Computed values

At the HSE06+D3(BJ) level, a neutral S-on-Se antisite in MoSSe in Pmma (24-atom supercell, elemental reference states) (remark: doubtful: it includes the strain energy of another functional's geometry) shows a formation enthalpy of -0.34 eV.